We ran DFT (r2SCAN) on Cu1 Ga2 Li1 S3 Se1 [P1] and found that its volume per atom is 19.9 Å³/atom.
We ran hybrid DFT (HSE06) on Co1 Ge2 Si2 Zr1 [R3m] and found that its volume per atom is 16.1 Å³/atom.